DFT results

Cr1 F4 Sb1 (#31) | r2SCAN+U and HSE06 | electronic permittivity 4.07 | ionic permittivity 4.82 | refractive index 2.02 | birefringence 0.511 | reflectance below the gap 0.114 | electronic polarisability 12.3 Å³ per formula unit
Ba1 F8 Fe1 Sn2 (#2) | r2SCAN+U and HSE06 | strongest infrared line 325 cm-1 | strongest infrared line's intensity 514 km/mol | total infrared intensity 3872 km/mol | highest polar longitudinal frequency 529 cm-1
Pb₂(SO₄)F₂ (lead fluoride sulfate) (#15) | DFT-r2SCAN | mean phonon frequency (Pb) 72 cm-1 | mean phonon frequency (S) 664 cm-1 | mean phonon frequency (O) 479 cm-1 | mean phonon frequency (F) 200 cm-1
CuAuGa2O4 (P-6m2) | DFT-r2SCAN | mean longitudinal polar phonon 69 meV